Calculated properties

[r²SCAN] monoclinic cesium iron protactinium nitride CsFePaN₃ (P2₁/m, monoclinic): cell volume per atom = 20.5 A^3/atom
[r²SCAN] orthorhombic intermetallic Sc₁₁Fe₄Ga₉ (Cmmm, orthorhombic): cell volume per atom = 17.6 A^3/atom